Si0.5Ge0.5(100)-p(2×2) (clean, asymmetric-dimer model), surface Si atom (bonded to Si and Ge, and to F and N of the adsorbate; 0.4 Å below the adsorbate-free surface's top heavy atom) beside reacted NF3 (split into FN (on Ge and Si), F (on Si) and F (on Ge)), surface concentration Γ = 0.82 nm⁻²; r2SCAN on r2SCAN+rVV10 geometries (remark: one random arrangement of the alloy; other products may be lower); Bader atomic charge q(Si) in the electronic ground state 1.61 e; Bader atomic charge q(Si) in the core-hole final state, hole charge counted 1.02 e
α-quartz SiO2 (space group P3221), C on O's site next to interstitial Li, charge -1; r2SCAN meta-GGA; q_Bader(Si) for one atom 0.7 Å from the defect center 3.10 e; q_Bader(O) for one atom 1.1 Å from the defect center -1.64 e; 2-atom average of the O net atomic charge (Bader) at 1.8 Å from the defect center -1.62 e; q_Bader(O) for one atom 2.7 Å from the defect center -1.57 e; q_Bader(O) for one atom 3.3 Å from the defect center -1.62 e; q_Bader(Si) for one atom 3.4 Å from the defect center 3.10 e
pristine Ta(110), Si atom (in F3Si; bonded to 3 F, and to Ta of the surface) of reacted SiF4 (split into F3Si (on Ta) and F (on Ta)), surface concentration Γ = 0.81 nm⁻²; r2SCAN on r2SCAN+rVV10 geometries (remark: other products may be lower); Bader atomic charge q(Si) in the electronic ground state 1.68 e; Bader atomic charge q(Si) in the core-hole final state, hole charge counted 1.51 e; increase in the adsorbate's Bader electron population with the core hole (an overestimate of the charge transfer) 0.96
hydroxylated anatase TiO2(001) slab with 4.7 terminally bound OH per nm² of surface, Si atom (bonded to 4 F, and to O of the surface) of intact adsorbed SiF4, surface concentration Γ = 0.78 nm⁻²; r2SCAN on r2SCAN+rVV10 geometries (remark: the real surface's full reconstruction is left out); Bader atomic charge q(Si) in the electronic ground state 3.27 e; Bader atomic charge q(Si) in the core-hole final state, hole charge counted 3.55 e; increase in the adsorbate's Bader electron population with the core hole (an overestimate of the charge transfer) 0.31
bare GaN(10-10), Si atom (in C2H7Si; bonded to H and 2 C, and to N of the surface) of reacted SiHMe3 (split into C2H7Si (on N) and CH3 (on Ga)), coverage 1.01 per nm²; r2SCAN on r2SCAN+rVV10 geometries (remark: other products may be lower); Bader atomic charge q(Si) in the electronic ground state 2.79 e; Bader atomic charge q(Si) in the core-hole final state, hole charge counted 2.01 e; increase in the adsorbate's Bader electron population with the core hole (an overestimate of the charge transfer) 0.45
bare 4H-polytype SiC(11-20), surface Si atom (bonded to 3 C, and to Cl of the adsorbate; 0.1 Å below the adsorbate-free surface's top heavy atom) beside intact adsorbed SiMe3Cl, surface concentration Γ = 0.93 nm⁻²; r2SCAN on r2SCAN+rVV10 geometries (remark: at best metastable, as a reacted form is lower); Bader atomic charge q(Si) in the electronic ground state 2.72 e; Bader atomic charge q(Si) in the core-hole final state, hole charge counted 1.87 e
Si(111) surface with each outermost Si atom capped by one Cl atom, surface Si atom (bonded to 3 Si, and to O of the adsorbate; 3.0 Å below the adsorbate-free surface's top heavy atom; one of 2 alike) beside reacted RuO4 (split into ClO2Ru (with Cl from the slab, on Si) and 2 × O (on Si)), surface concentration Γ = 0.87 nm⁻²; r2SCAN on r2SCAN+rVV10 geometries (remark: other products may be lower); Bader atomic charge q(Si) in the electronic ground state 0.87 e; Bader atomic charge q(Si) in the core-hole final state, hole charge counted -0.40 e; range of initial-state Si 2p3/2 core-level shifts among like atoms (max − min) 0.12 eV
bare monoclinic ZrO2(-111), Si atom (in C3H9Si; bonded to 3 C, and to O of the surface) of reacted SiMe3F (split into C3H9Si (on O) and F (on Zr)), coverage 0.75 per nm²; r2SCAN on r2SCAN+rVV10 geometries (remark: other products may be lower); Bader atomic charge q(Si) in the electronic ground state 2.90 e; Bader atomic charge q(Si) in the core-hole final state, hole charge counted 2.25 e; increase in the adsorbate's Bader electron population with the core hole (an overestimate of the charge transfer) 0.26
tantalum(III) nitride (space group P-62m), one extra Si atom, occupying a N site after displacing its N atom; r2SCAN meta-GGA; QTAIM atomic charge q(Si) 0.03 e; Si magnetic moment 0 μB; defect relaxation volume 17.8 Å³; nearest Si–N separation 1.97 angstrom; nearest Si–Ta separation 2.27 angstrom
amorphous Si3N4 (F: 4.3 nm⁻², NH: 4.3 nm⁻²), surface Si atom (bonded to 4 N, and to N of the adsorbate; 1.4 Å below the adsorbate-free surface's top heavy atom) beside intact adsorbed Hf(NMe2)4, surface concentration Γ = 0.86 nm⁻²; r2SCAN on r2SCAN+rVV10 geometries (remark: one small patch, and a learned potential made the glass; the surface is metastable, as it has a lower form); Bader atomic charge q(Si) in the electronic ground state 3.04 e; Bader atomic charge q(Si) in the core-hole final state, hole charge counted 2.76 e
bare, unpassivated (111) Cu2O, Si atom (in C6H16NSi; bonded to 2 H and N, and to O and Cu of the surface) of reacted SiH3(NiPr2) (split into C6H16NSi (on Cu and O) and H (on Cu)), surface concentration Γ = 0.81 nm⁻²; r2SCAN on r2SCAN+rVV10 geometries (remark: another termination may be more stable; the surface is metastable, as it has a lower form; includes a rearrangement of the slab; other products may be lower); Bader atomic charge q(Si) in the electronic ground state 2.86 e; Bader atomic charge q(Si) in the core-hole final state, hole charge counted 2.33 e; increase in the adsorbate's Bader electron population with the core hole (an overestimate of the charge transfer) 0.46
bare NiSi(010), in the setting Pnma, whose b is the shortest axis, surface Si atom (bonded to 4 Ni, and to Cl and Nb of the adsorbate; 0.2 Å above the adsorbate-free surface's top heavy atom) beside reacted NbCl5 (split into Cl3Nb (on Ni and Si), Cl (on Si) and Cl (on Ni and Si)), coverage 0.89 per nm²; r2SCAN on r2SCAN+rVV10 geometries (remark: the thin slab distorts; the surface is metastable, as it has a lower form; other products may be lower); Bader atomic charge q(Si) in the electronic ground state 0.56 e; Bader atomic charge q(Si) in the core-hole final state, hole charge counted -0.08 e
pristine Mo(110), Si atom (bonded to 2 F, and to 3 Mo of the surface) of intact adsorbed SiF2, surface concentration Γ = 0.89 nm⁻²; r2SCAN on r2SCAN+rVV10 geometries; Bader atomic charge q(Si) in the electronic ground state 1.25 e; Bader atomic charge q(Si) in the core-hole final state, hole charge counted 0.88 e; increase in the adsorbate's Bader electron population with the core hole (an overestimate of the charge transfer) 1.22
hafnium(IV) silicate (space group I4_1/amd), Al-for-Si substitution neighboring a Si antisite on the Hf site, charge -1, atom: Si with 5 O at 1.70 to 1.91 Å and 1 Si at 2.55 Å, part of the defect; r2SCAN meta-GGA; ground-state q_Bader(Si) 3.19 e; Δq_Bader(Si) relative to the pristine bulk 0.00 e
ScAl (space group Pm-3m), Si migration by the vacancy mechanism, on Al's site, paired with a vacancy of Al; r2SCAN meta-GGA; Q_Bader(Si), lowest-energy state -2.08 e; Si magnetic moment in the lowest-energy configuration 0 μB; defect-induced volume change upon relaxation, lowest-energy state -7.5 Å³; minimum Si-Sc distance in the ground state 2.81 angstrom; minimum Si-Al distance in the ground state 3.43 angstrom